* 3C-SiC in F-43m, Cu on Si's site, 3C polytype, charge 0, spin 3/2, about Td symmetry, nucleus: Cu with 4 C at 2.01 Å, part of the defect and with the most spin: r²SCAN on HSE06 geometries net spin on the atom (in its Voronoi cell) 0.685 electrons
* monoclinic HfO2 in P21/c, La on Hf's site next to Ta on Hf's site, charge +1, spin 1/2, about C1 symmetry, nucleus: Ta with 7 O at 1.89 to 2.23 Å, part of the defect, 3.91 Å from the atom with the most spin: DD-PBE0 on HSE06 geometries net spin on the atom (in its Voronoi cell) 0.000 electrons
* ordered Hf0.5Zr0.5O2 in Pc, Ga_Hf–W_Hf, polar orthorhombic phase, Hf and Zr in alternate (001) planes, charge -1, spin 1, about C1 symmetry, nucleus: W with 7 O at 1.99 to 2.30 Å, part of the defect and with the most spin: r²SCAN on HSE06 geometries net spin on the atom (in its Voronoi cell) 1.460 electrons